Sr(NH2)2 in I41/amd; DFT-r2SCAN; formation energy per atom -0.6 eV/atom; vs experimental value: formation enthalpy = -0.515 eV/atom (298 K)
scheelite-type LuAsO₄; r2SCAN+rVV10; formation energy per atom -2.6 eV/atom
orthorhombic BiI₂Br in Pnma; r2SCAN+D4; formation energy per atom -0.6 eV/atom
NaZnP7 in P1; r2SCAN+rVV10; formation energy per atom -0.2 eV/atom
hexagonal BaPtP in P6̄m2; DFT-PBEsol; formation energy per atom -1.1 eV/atom
orthorhombic BaPbGa₄O₈ in Imm2; DFT-HSE06; formation energy per atom -2.0 eV/atom
hexagonal Ca₂Mg₁₂Sn₇ in P6̄; DFT-r2SCAN; formation energy per atom -0.3 eV/atom
hexagonal Li₃AgB₄ in P6̄m2; r2SCAN+rVV10; formation energy per atom -0.1 eV/atom
tetragonal LuBiTe in P4/nmm; r2SCAN+rVV10; formation energy per atom -1.0 eV/atom
CuMg3O4 in Pm-3m; DFT-r2SCAN; formation energy per atom -2.4 eV/atom
B2 PdAl; r2SCAN+rVV10; formation energy per atom -0.9 eV/atom; vs experimental value: PdAl (phase not stated): formation enthalpy = -39 kcal/mol (298 K)
tetragonal LaBiTe in P4/nmm; r2SCAN+rVV10; formation energy per atom -1.4 eV/atom
PdPtAgH in P3m1; r2SCAN+rVV10; formation energy per atom 0.0 eV/atom
BiCdSe2I in C2/m; vdW-DF3-opt2; formation energy per atom -0.5 eV/atom
Ca2SiSe4 in Pnma; r2SCAN+rVV10; formation energy per atom -1.5 eV/atom
orthorhombic TaVO₅ in Cmcm; DFT (LDA); formation energy per atom -2.9 eV/atom
tetragonal SrRh₂Bi₂ in I4/mmm; DFT-r2SCAN; formation energy per atom -0.4 eV/atom
tetragonal Li₂Hg₃PbBi₄ in P4/mmm; DFT-PBEsol; formation energy per atom -0.1 eV/atom
monoclinic HgPtS₂ in C2/m; DFT-HSE06; formation energy per atom -0.4 eV/atom
trigonal Ag₈O₃ in P3̄m1; DFT-r2SCAN; formation energy per atom -0.1 eV/atom
NaIn2Te4 in I422; r2SCAN+rVV10; formation energy per atom -0.5 eV/atom
orthorhombic NaSrHg₂ in Amm2; DFT-r2SCAN; formation energy per atom -0.4 eV/atom
trigonal PbZn₂S₂ in P3m1; DFT-PBEsol; formation energy per atom -0.5 eV/atom
hexagonal LiScB₂C₂ in P6̄m2; DFT-r2SCAN; formation energy per atom -0.5 eV/atom